DFT results

ordered Hf0.25Ti0.75Ge0.5Si1.5 (C2), As on the Ge site (10-fold site), 1 in 6 | DFT-HSE06 (remark: doubtful: it includes the strain energy of another functional's geometry) | substitution energy: -0.47 eV
hafnium zirconium vanadium nitride Hf2ZrVN4 (R3m), Sc on the Hf site (site 2 of 2), 1 in 8 | DFT-r2SCAN (remark: doubtful: it includes the strain energy of another functional's geometry) | substitution energy: -1.24 eV
Pd-Ag compound Pd2Ag7 (P-31m), In on the Ag site (next to 10 Ag and 2 Pd), 1 in 21 | DFT-PBEsol | substitution energy: -0.35 eV
CsLiTlBi (R3m), Sn substituting for Bi, 1 in 8 | DFT-PBEsol | substitution energy: 0.72 eV
Co-In compound CoIn6 (P4/mmm), Ga on the In site (site 1 of 3), 1 in 24 | r2SCAN+SOC | substitution energy: 0.15 eV
lanthanum tin iodide La2SnI2 (R-3m), Y on the La site, 1 in 14 | HSE06+D3(BJ) | substitution energy: 0.20 eV
palladium silver selenide Pd2AgSe4 (I41/amd), Au on the Ag site, 1 in 4 | MACE-MPA-0 (machine-learned potential) | substitution energy: 0.07 eV
In7As4Sb3 (R3), P substituting for As (site 2 of 2), 1 in 8 | r2SCAN+D4+SOC (remark: doubtful: it includes the strain energy of another functional's geometry) | substitution energy: 0.09 eV
Na2Ge3P3 (P-1), Ba on the Na site (12-fold site), 1 in 8 | PET-OMat-S (machine-learned potential) | substitution energy: -1.04 eV
Ag-Cu compound AgCu6 (R-3), Zn on the Ag site, 1 in 4 | DFT-r2SCAN | substitution energy: -0.71 eV
6R-TaS2 (R3m), Cr on the Ta site (site 1 of 2), 1 in 8 | TM (remark: doubtful: it includes the strain energy of another functional's geometry) | substitution energy: 1.02 eV
Ti5CuSb2 (C2/c), Zn substituting for Cu, 1 in 4 | r2SCAN+rVV10 | substitution energy: -0.47 eV
Cd3Zn4S3Te4 (R3m), P on the S site (site 2 of 3), 1 in 9 | WC (remark: doubtful: it includes the strain energy of another functional's geometry) | substitution energy: 1.66 eV
CdSnPAs (P1), Se substituting for P, 1 in 10 | DFT-HSE06 (remark: doubtful: it includes the strain energy of another functional's geometry) | substitution energy: -0.04 eV
manganese silver indium selenide MnAgIn2Se4 (I-42m), Sb on the Se site, 1 in 16 | DFT-r2SCAN | substitution energy: 0.60 eV
MgInSiN3 (Cc), Al on the Si site, 1 in 8 | BLYP+D3 (remark: doubtful: it includes the strain energy of another functional's geometry) | substitution energy: 1.24 eV
Ti4AuAsN2 (P-6m2), Sn substituting for As, 1 in 4 | DFT-HSE06 | substitution energy: 1.90 eV
scandium sulfide Sc3S4 (P-1), Te on the S site (5-fold site), 1 in 16 | rev-vdW-DF2 (remark: doubtful: it includes the strain energy of another functional's geometry) | substitution energy: 2.11 eV
Sr-Pt-Ag compound Sr2Pt5Ag5 (Pmmm), Cu on the Ag site (12-fold site), 1 in 10 | DFT-HSE06 | substitution energy: -0.14 eV
beryllium copper gallium telluride Be2CuGaTe4 (I-42m), Sb on the Te site, 1 in 16 | PET-OMat-S (machine-learned potential) | substitution energy: 0.99 eV
PdSO4 (C2/c), As on the O site (site 2 of 2), 1 in 32 | DFT-r2SCAN (remark: doubtful: it includes the strain energy of another functional's geometry) | substitution energy: 3.02 eV
baddeleyite TiO2, Mg on the Ti site, 1 in 8 | DFT-r2SCAN (remark: doubtful) | substitution energy: 6.38 eV
AlB2-type TiB2 (P6/mmm), Br on the B site, 1 in 16 | DFT-HSE06 (remark: doubtful: it includes the strain energy of another functional's geometry) | substitution energy: 11.31 eV
chalcopyrite ZnSiAs2 (I-42d), Ir substituting for Si, 1 in 8 | PET-OMat-S (machine-learned potential) | substitution energy: 1.56 eV